First-principles data

We ran r2SCAN+rVV10 on V2SSe3 in Pmm2 and found that its volume is 19.9 Å³ per atom.
When BaSiO3 in P212121 is calculated with r²SCAN, the volume is 16.1 Å³ per atom.
When Na4O5W in I4 is calculated with SevenNet-l3i5 (machine-learned potential), the volume is 13.4 Å³ per atom.
We ran PBEsol on Li3MnPt4 in Pmmm and found that its volume is 13.4 Å³ per atom.
When Al3Cu3Ir in R3m is calculated with r²SCAN, the volume is 13.4 Å³ per atom.
We ran PBEsol on K2Fe2AlGaH12 in C2 (-1.5% biaxial strain in the (001) plane) and found that its volume is 10.1 Å³ per atom.
When Co4PdPt3 in Cm is calculated with EAM (force field), the volume is 12.7 Å³ per atom.
When Ag2CoGeSe4 in Pmn21 (spins parallel) is calculated with rev-vdW-DF2, the volume is 24.2 Å³ per atom.
When CsVSb in P4/nmm is calculated with PBEsol, the volume is 36.0 Å³ per atom.
We ran OFR2 on CuNi4Sc in F-43m and found that its volume is 12.1 Å³ per atom.
When Cd2GaLiSe4 in I-42m is calculated with HSE06, the volume is 26.3 Å³ per atom.
When PbSe3Sn2 in Immm (+1.5% biaxial strain in the (001) plane) is calculated with PET-OMat-S (machine-learned potential), the volume is 29.0 Å³ per atom.